{"formula": "Hf₄Ta₂C₃N₂", "sg": "R-3m", "xc": "DFT-r2SCAN", "theoretical band gap [eV]": 0.00}
{"formula": "Zr3V3C", "sg": "Fd-3m", "xc": "DFT-PBEsol", "density [g/cm³]": 6.59, "energy above competing phases [meV/atom]": 78, "states at Fermi level [per eV per atom]": 1.00}